Q: What does GW (G0W0 from r2SCAN) give for LiBe$_{2}$AlS$_{4}$ [I-42m]?
A: The computed energy band gap is 5.13 eV.

Task: estimate the r²SCAN result for Th$_{2}$Au [I4/mcm].
Answer: density ρ 13.08 g/cc, formation energy with respect to competing phases -2 meV atom⁻¹, E$_{coh}$ per atom 5.56 eV per atom and density of states at the Fermi energy 1.15 per eV per atom

Q: What does r²SCAN give for CsPd$_{4}$P$_{3}$ [P4/mmm]?
A: The formation energy is -0.48 eV per atom.

Task: estimate the vdW-DF3-opt2 result for Bi$_{2}$CdTcO$_{6}$ [R3].
Answer: cell volume per atom 13.9 Å^3/atom

Q: What does a switching path (energies and Berry phases in r2SCAN+rVV10) give for K$_{2}$TiTe$_{2}$Se [Cmc2$_{1}$]?
A: The ideal switching field is 9.6 MV/cm.

Q: What does r2SCAN+rVV10 give for K$_{2}$TeSe$_{2}$ [Immm]?
A: The computed energy band gap is 0.70 eV.

Task: estimate the r²SCAN result for Na$_{2}$MgH$_{4}$ [Fd-3m].
Answer: density ρ 1.33 g/cc and formation energy with respect to competing phases 52 meV atom⁻¹

Q: What does r²SCAN give for SrLaH$_{4}$ [P4/mmm]?
A: The ρ(300 K) is 34.0 uOhm cm.

Task: estimate the PBEsol result for Th$_{2}$SbTe$_{5}$ [Amm2] (wavelength: 800, thickness: 10).
Answer: lowest plasma energy E$_{p}$ over electric-field directions 0.41 eV, ω$_{p}$,mid/ω$_{p}$,max (principal values) 0.95, optical reflectivity at a wavelength of 800 nm 51 %, plasmonic FOM (−Re ε/Im ε) at 800 nm 0.00, lightness L* 73 and colour coordinate a* -2

Q: What does r²SCAN give for La$_{3}$Cr$_{2}$N$_{6}$ [I4/mmm]?
A: The largest atom-resolved magnetic moment is 1.22 μ_B, the net magnetization is 0.00 T, the absolute DOS spin polarization at E$_{F}$ is 0.0 % and the min(E$_{non}$-FM) − E$_{FM}$ is -7 meV per magnetic atom.

Q: What does r²SCAN give for K3Cu3P2 [R-3m] (temperature: 600, doping: 19)?
A: The electron inertial (conductivity) effective mass at 600 K for n = 10¹⁹ cm⁻³ is 0.47 m_e, the Fermi surface complexity factor at an electron concentration of 10¹⁹ cm⁻³ and 600 K is 5.0, the doping-optimised n-type power factor along the most favourable axis at 600 K for a 10 fs scattering time is 53.4 μW/(cm K²), the hole conductivity effective mass at 600 K and a carrier concentration of 10¹⁹ cm⁻³ is 1.62 m_e, the N$_{v}$*K* for 10¹⁹ holes/cm³ at T = 600 K is 2.2 and the best-axis power factor S²σ at optimal hole doping at 600 K for a relaxation time of 10 fs is 34.9 μW/(cm K²).

Task: estimate the r²SCAN result for Na$_{2}$Be$_{2}$AsP [P4mm].
Answer: density ρ 2.86 g/cc, formation energy with respect to competing phases 30 meV atom⁻¹ and E$_{coh}$ per atom 3.20 eV per atom